DFT results

HSEsol run on Cu₂PdPt, slab cut parallel to the (110) plane, about 8 Å thick finished: theoretical VBM–CBM gap = 0.00 eV
DFT-PBEsol run on Mn₂Ge (I4/mmm), (001) facet, 6.1 Å film finished: mean nearest-neighbour (NN) spacing = 2.486 Å, film thickness measured between the outermost atomic centers = 3.615 Å, shortest interatomic distance = 2.486 Å
PET-OMAD-S (machine-learned potential) run on In₅Zr₄Sc (P4/mmm), neutral missing In atom (v_In) (site 2 of 3), 40-atom cell, from the pure elements finished: E_f = 2.36 eV
r²SCAN+rVV10 run on zirconium germanate (ZrGeO₄) (I4₁/a), Ga-for-Zr substitution (Ga_Zr), 1 in 8 finished: substitution energy = 9.02 eV
SOGGA run on Ti6Ga2N (P4/mmm) finished: density of electronic states g(E) within roughly 0.4 eV on either side of the Fermi level = 1.075 states/eV per atom
r²SCAN+D3(BJ) run on Sb2STe2 (P2/m) finished: atomic volume = 30.2 A^3/atom
vdW-DF3-opt2 run on PtMgSi (Pnma), Sb-for-Si substitution (Sb_Si), 1 in 16 finished: density of electronic states g(E) within roughly 0.4 eV on either side of the Fermi level = 0.302 states/eV per atom
DFT-HSE06 run on Cu₈Se (I4/mmm) finished: theoretical VBM–CBM gap = 0.00 eV
DFT-HSE06 run on ordered In₀.₄Al₀.₆P₀.₂As₀.₈ (Cm), (010) facet, 6.1 Å film finished: theoretical minimum vertical band gap = 1.299 eV
DFT-r2SCAN run on Ni2Sn (P63/mmc), Al substituting for Ni (11-fold site), 1 in 24 finished: density of electronic states g(E) within roughly 0.4 eV on either side of the Fermi level = 0.540 states/eV per atom
DFT-r2SCAN run on wurtzite-stannite Cu2ZnGeS4 (Pmn21), Pt substituting for Cu, 1 in 8 finished: M_tot per cell = 1 μB, highest spin moment of any atom = 0.339 μB
HSE06+D3 run on Ga₉TeSe₅S₃ (P3), far pair finished: theoretical maximum gap around the Fermi energy = 1.757 eV, theoretical energy separation between the highest filled and lowest empty states = 1.757 eV
PET-OMat-S (machine-learned potential) run on Ti5Al2C3 (R-3m), Cr substituting for Al, 1 in 8 finished: substitution energy = 1.99 eV
DFT (LDA) run on NiPd₂CoFe₄ (I4/mmm) finished: density of electronic states g(E) within roughly 0.4 eV on either side of the Fermi level = 1.088 states/eV per atom, spin polarisation near the Fermi level = -25.24 %, highest spin moment of any atom = 2.616 μB
r²SCAN+SOC run on TaTi (Cmmm), (100) facet, 4.6 Å film finished: WF = 4.47 eV
PBEsol+DMFT run on Fe3B (Pnma), (010) surface, 9.8 Å film finished: largest persistent d-electron local moment in the paramagnet = 2.307 μB, max. d-shell μ_inst = 2.606 μB
DFT-r2SCAN run on Mg3Zn2 (Immm), (100) surface, 8.8 Å film (remark: doubtful) finished: density of electronic states g(E) within roughly 0.2 eV on either side of the Fermi level = 0.448 states/eV per atom
r²SCAN+D3(BJ) run on PdRb₂O₂ (Cmc2₁) finished: formation enthalpy = -1.15 eV per atom
DFT-HSE06 run on Co₃IrNb₂ (P6₃/mmc), (101̄0) facet, 12.3 Å film finished: WF = 4.16 eV
WC run on Ir₅Ta (Cmmm), (010) facet, 5.8 Å film (remark: doubtful: it includes the strain energy of another functional's geometry) finished: surface energy = 2.92 J/m2
AM05 run on HfPd14Ag (P4/mmm) finished: density of electronic states g(E) within roughly 0.4 eV on either side of the Fermi level = 1.159 states/eV per atom
DFT-HSE06 run on GaNaAs (C2/m), (001) facet, 21.3 Å film finished: CBM depth below vacuum = 2.23 eV
mBEEF run on BaSrRhGe (R3m), (11-20) surface, 6.5 Å film (remark: doubtful: it includes the strain energy of another functional's geometry) finished: surface energy = 0.56 J/m2
HSE12 run on Ga₃Au₄La₂Sb (P4̄m2), As-for-Sb substitution (As_Sb), 1 in 4 finished: density of electronic states g(E) within roughly 0.4 eV on either side of the Fermi level = 0.377 states/eV per atom